DFT results

Formula  Symmetry  Functional  Result
C6H5O3PSn  Cc  r2SCAN+rVV10 shifted to the HSE06 gap  onset of direct absorption at 1 per μm 4.60 eV; computed onset above band gap 0.03 eV; onset of direct absorption at 10 per μm 4.87 eV; direct absorption at 589 nm 0.00 per μm; efficiency of an ideal solar cell 0.5 μm thick by direct absorption 0.0 %
CrPd₂Au₆  C2/m, no. 12  r2SCAN meta-GGA  magnetic moment 0.0 μB/atom
CsNaPaCl6  P-31c  r2SCAN+rVV10  mean Bader basin volume (Cs) 39.3 Å³; mean Bader basin volume (Na) 9.1 Å³; mean Bader basin volume (Pa) 19.7 Å³; mean Bader basin volume (Cl) 36.4 Å³
CaAgSn2  Cmcm  r2SCAN meta-GGA  absorption of a small sphere in water (400 to 700 nm) 17 μm²/μm³; absorption of a small sphere in water (700 to 1350 nm) 6.0 μm²/μm³